formula	space group	system	method	remark	result
Ta3WCu4Al4	Cm	-	DFT (r2SCAN)	-	ΔHf -0.27 eV per atom
TiPt2Cu	P4/mmm	(110) surface, 4.6 Å film	optB88-vdW	-	work function 4.97 eV
tetragonal MgIrGe (magnesium iridium germanide)	P4/nmm, tetragonal	(001) slab, 12.3 Å thick layer	SCAN+rVV10	-	work function 3.38 eV
A15 GaNb3	-	-	hybrid DFT (HSE06)	-	density of states within about 0.4 eV of the Fermi energy 0.931 states/eV per atom
trigonal Hf3S5Se5Ta2	P3m1, trigonal	I-on-S substitution (site 1 of 5), substitution level 1/15	optB88-vdW	doubtful: it includes the strain energy of another functional's geometry	substitution energy E_sub 0.58 eV
MnAl	-	(100) film, about 8 Å thick (on the ordered crystal's own axes), with In for the outermost Al	DFT (LDA)	-	net magnetization 1.04 μ_B/atom
monoclinic CaLaO4 (calcium lanthanum oxide)	Cm, monoclinic	-	MACE-MPA-0 (machine-learned potential)	-	volume 15.6 Å³ per atom
monoclinic Ca2NiWO6 (calcium nickel tungsten oxide)	P21/c, monoclinic	(010) slab, 11.0 Å thick layer	HSEsol	-	electron affinity χ 3.21 eV
monoclinic AgAs2 (silver arsenide)	P21/c, monoclinic	(001) slab, 11.5 Å thick layer	DFT (LDA)	doubtful: it includes the strain energy of another functional's geometry	γ_surf 1.01 J m-2
trigonal silver fulminate (AgCNO)	-	Zn-on-Ag substitution, substitution level 1/6	DFT (r2SCAN)	-	cell parameter along the c axis 5.681 Å; average distance from the dopant site to its 2 nearest neighbors 2.053 Å; relative variation of the volume per atom -1.991 %
cubic RaTe (radium telluride)	Fm-3m, cubic	(001) slab, 10.7 Å thick layer	hybrid DFT (HSE06)	-	calculated direct gap Eg,dir 2.599 eV
cubic NbCo3C4 (niobium cobalt carbide)	Pm-3m, cubic	-	hybrid DFT (HSE06)	-	Debye characteristic temperature from elastic data 743.2 K
CoTi2Ge2	P4/mbm	(100) surface, 12.1 Å film	r2SCAN+rVV10	-	γ_surf 2.11 J m-2
Ta-Nb-W-Mo compound TaNbWMo	-	thin film exposing the (110) face, slab thickness of about 9 Å	hybrid DFT (HSE06)	-	work function 4.75 eV
monoclinic Se7Ta2TeW2	Pm, monoclinic	neutral Te-on-Ta antisite defect (next to 6 Se), 24-atom supercell	r2SCAN+rVV10	-	density of states within about 0.4 eV of the Fermi energy 0.390 states/eV per atom
tetragonal CaP2Pt7Sb2	I4/mmm, tetragonal	Pb-on-Sb substitution, substitution level 1/4	DFT (r2SCAN)	-	density of states within about 0.4 eV of the Fermi energy 0.343 states/eV per atom